First-principles data

According to r2SCAN+rVV10, CrSeS [P-3m1] has a G of 21.7 GPa, an E-modulus of 55.0 GPa, a Poisson's ratio σ of 0.27, a calculated density of 4.83 g/cm^3, a bulk modulus of 30.4 GPa and an elastic anisotropy (universal index) of 6.4.